DFT results

According to PET-MAD-S 1.6 (machine-learned potential), hexagonal NaBrCl₂ (space group P6₃/mmc) has a c11 of 17.60 GPa, a c12 of 9.77 GPa, a c13 of 17.04 GPa, a c33 of 68.61 GPa and a c44 of -0.49 GPa.

According to DFT-PBEsol, hexagonal Sr₂LaSi₆ (space group P6/mmm) has a c11 of 80.89 GPa, a c12 of 89.46 GPa, a c13 of 36.77 GPa, a c33 of 96.36 GPa and a c44 of 55.41 GPa.

At the PET-OMat-S (machine-learned potential) level, TaZnPtNi (space group I-4m2) shows a c11 of 208.5 GPa, a c12 of 213.9 GPa, a c13 of 169.3 GPa, a c33 of 275.4 GPa and a c44 of 66.21 GPa.

At the DFT-PBEsol level, tetragonal BaCdBiF (space group P4/nmm) (remark: doubtful: the cell is unstable against strain in DFT) shows a c11 of 88.97 GPa, a c12 of 20.35 GPa, a c13 of 29.83 GPa, a c33 of 43.23 GPa and a c44 of -54.06 GPa.

At the hybrid DFT (HSE06) level, tetragonal Ti₂TaVGe₂ (space group P-4m2) (remark: doubtful: the cell is unstable against strain in DFT) shows a c11 of 185.3 GPa, a c12 of 203.5 GPa, a c13 of 92.91 GPa, a c33 of 352.1 GPa and a c44 of 84.26 GPa.

According to MACE-MPA-0 (machine-learned potential), RbKSn2Sb2 (space group P4mm) has a c11 of 22.37 GPa, a c12 of 24.70 GPa, a c13 of 9.87 GPa, a c33 of 25.32 GPa and a c44 of 4.60 GPa.

At the PET-OMat-S (machine-learned potential) level, MnZnSi (space group I4/mmm) (remark: doubtful: the cell is unstable against strain in DFT) shows a c11 of 169.7 GPa, a c12 of 136.5 GPa, a c13 of 58.80 GPa, a c33 of 149.5 GPa and a c44 of -98.62 GPa.

At the MACE-MPA-0+D3(BJ) (machine-learned potential) level, LuNbO4 (space group P4/nbm) (remark: doubtful: the cell is unstable against strain in DFT) shows a c11 of 259.0 GPa, a c12 of 87.87 GPa, a c13 of 107.8 GPa, a c33 of 370.2 GPa and a c44 of -164.5 GPa.

At the DFT (r2SCAN) level, cubic LiFe₂Si (space group Fm-3m) (remark: doubtful) shows a c11 of -81.35 GPa, a c12 of 160.8 GPa and a c44 of -247.2 GPa.

At the PET-OMat-S (machine-learned potential) level, rhombohedral NaTlSe₂ (space group R3m) shows a c11 of 36.91 GPa, a c12 of 45.56 GPa, a c13 of 13.86 GPa, a c33 of 62.92 GPa and a c44 of 6.65 GPa.

According to DFT-PBEsol, trigonal NaAgZnS₂ (space group P3m1) (remark: doubtful: the cell is unstable against strain in DFT) has a c11 of 51.73 GPa, a c12 of 48.61 GPa, a c13 of 22.13 GPa, a c33 of 57.41 GPa and a c44 of -2.09 GPa.

At the MACE-MPA-0 (machine-learned potential) level, tetragonal Cd₄Bi₂O (space group I4/mmm) shows a c11 of 78.27 GPa, a c12 of 51.01 GPa, a c13 of 54.43 GPa, a c33 of 105.0 GPa and a c44 of 0.06 GPa.

At the PBEsol+U level, hexagonal BaPdO₃ (space group P6₃/mmc) (remark: doubtful: the cell is unstable against strain in DFT) shows a c11 of 144.8 GPa, a c12 of 56.59 GPa, a c13 of 36.93 GPa, a c33 of 210.8 GPa and a c44 of -17.20 GPa.

According to SevenNet-l3i5 (machine-learned potential), tetragonal La₂Y₂Pt₂O (space group I4/mmm) has a c11 of 99.25 GPa, a c12 of 69.60 GPa, a c13 of 66.86 GPa, a c33 of 117.5 GPa and a c44 of -67.26 GPa.

According to DFT-PBEsol, cubic TiPdCoGa (space group F-43m) (remark: doubtful: the cell is unstable against strain in DFT) has a c11 of 170.5 GPa, a c12 of 189.7 GPa and a c44 of 81.84 GPa.

According to PET-OMAD-S (machine-learned potential), Zr4PdAg (space group I422) has a c11 of 127.5 GPa, a c12 of 112.9 GPa, a c13 of 91.93 GPa, a c33 of 174.4 GPa and a c44 of 28.37 GPa.